OH-terminated amorphous SiO$_2$ (4.1 OH nm⁻²), reaction [C6H4N3]* + Ru(tmm)(CO)3 → [C6H4N3]Ru(tmm)(CO)2* + CO (Ru(tmm)(CO)3 = tricarbonyl(trimethylenemethane)ruthenium) at a full inhibitor layer of benzotriazole (bound by benzotriazole + OH* → C6H4N3* + H2O; 2.1 per nm²), less one molecule per cell,, 1.45 nm² cell, gas at 10 Pa / transition-state theory on optB88-vdW//r2SCAN+rVV10 (remark: not checked against measurements; a lower path may exist; an unconfirmed saddle; one patch of a glass that a learned potential made; the reference layer relaxed to a lower form; the slab has a lower form; with estimated vibrations) / log10 of the net rate per site in s⁻¹, ignoring competing reactions (150 °C): -14.6 / log10 of the net rate per site in s⁻¹, ignoring competing reactions (250 °C): -12.0 / log10 of the net rate per site in s⁻¹, ignoring competing reactions (350 °C): -10.2